DFT results

W2Se2STe [Cm]; HSE06 (remark: doubtful: it includes the strain energy of another functional's geometry); mixing energy relative to W2S3Te and W2Se3Te in the Imm2 structure 9.253 meV per atom
ordered WSe1.25S0.25Te0.5 [#8]; HSE06 (remark: doubtful: it includes the strain energy of another functional's geometry); mixing energy relative to W2S3Te and W2Se3Te in the Imm2 structure 5.064 meV per atom